DFT results

Crystal; Space group; Theory; Result
MgCdO2; Cm; r²SCAN; "centroid of the Mg-projected phonon DOS 350 cm^-1; centroid of the Cd-projected phonon DOS 122 cm^-1; centroid of the O-projected phonon DOS 422 cm^-1"
AlGa2Cu8; C2/m; r²SCAN; "centroid of the Cu-projected phonon DOS 157 cm^-1; centroid of the Ga-projected phonon DOS 159 cm^-1; centroid of the Al-projected phonon DOS 270 cm^-1"
Cd7MgO8; P3m1; r²SCAN; "centroid of the Mg-projected phonon DOS 334 cm^-1; centroid of the Cd-projected phonon DOS 120 cm^-1; centroid of the O-projected phonon DOS 398 cm^-1"
CdZnS2; I-42d; r²SCAN; "centroid of the Cd-projected phonon DOS 101 cm^-1; centroid of the Zn-projected phonon DOS 146 cm^-1; centroid of the S-projected phonon DOS 262 cm^-1"
Ni2PtS6; C2/m; r2SCAN+rVV10; "phonon band centre 260 cm^-1; Debye temperature from the mean phonon frequency 499 K; width of the widest forbidden frequency range between phonon bands 7 cm^-1; zero-point energy 48.4 meV/atom; heat capacity per unit mass at constant volume and 298 K 0.386 kJ/(kg K)"
double perovskite RhMgLa2O6; -; r²SCAN; "phonon band centre 320 cm^-1; Debye temperature from the mean phonon frequency 614 K; width of the widest forbidden frequency range between phonon bands 34 cm^-1; zero-point energy 59.5 meV/atom; heat capacity per unit mass at constant volume and 298 K 0.399 kJ/(kg K)"
C3H5N9; P-1; r2SCAN+rVV10; "centroid of the C-projected phonon DOS 932 cm^-1; centroid of the H-projected phonon DOS 1695 cm^-1; centroid of the N-projected phonon DOS 724 cm^-1"
In2Sr2O5; C2/m; r²SCAN; "centroid of the Sr-projected phonon DOS 151 cm^-1; centroid of the In-projected phonon DOS 167 cm^-1; centroid of the O-projected phonon DOS 367 cm^-1"